| formula | space group | method | energy relative to the Pmmn order [meV/atom] |
|---|---|---|---|
| intermetallic NiFe | No. 15 | MEAM (force field) | -11.50 |